Computed values

## InTlAc2La4 (space group P4/mmm, tetragonal)
r2SCAN+rVV10 results
ΔHf: -0.31 eV/atom

## 1T-hafnium ditelluride (space group P-3m1, trigonal)
PBEsol results
resistivity anisotropy ρ_max/ρ_min: 2.35
e-ph-limited resistivity at 300 K, minimised over current direction: 49.55 μΩ·cm

## Zr3C2Bi2 (space group R-3m, rhombohedral)
r2SCAN+rVV10 results
net magnetic moment μ: 0.00 μ_B/atom

## Ti4Cs4Ge3O16 (space group R3m, rhombohedral)
r2SCAN+rVV10 results
net magnetic moment μ: 0.00 μ_B/atom

## La2ScBi3Te2 (space group I4/mmm)
r2SCAN results
net magnetic moment μ: 0.00 μ_B/atom

## Ta4SiTe4 (space group P4/mcc)
r2SCAN+rVV10 results
principal component of the electric field gradient at the tantalum nucleus: 23.50 10²¹ V/m²
EFG asymmetry parameter η at Ta: 0.70
highest tantalum-181 quadrupole resonance frequency: 366 MHz
CQ(¹⁸¹Ta): 1801.2 MHz

## potassium metatitanate (space group Cmc2_1, orthorhombic)
r2SCAN+rVV10 results
mass per unit volume: 2.57 g/cm³
cohesive energy Ec: 5.20 eV/atom
experimental value: K2TiO3 (Cmcm): density = 3.1 g/cm³

## RhScLi2Si2 (space group P-1, triclinic)
r2SCAN results
ΔHf: -0.60 eV/atom